formula, case, functional, distance between the closest pair of aluminum and carbon atoms [Å], d(Al–As) [Å]
gaseous AlMe2(AsH3)⁻, "singlet, in loosely held pieces, anion of: (arsine)dimethylaluminium", ωB97X-D3(BJ), 2.043, 4.719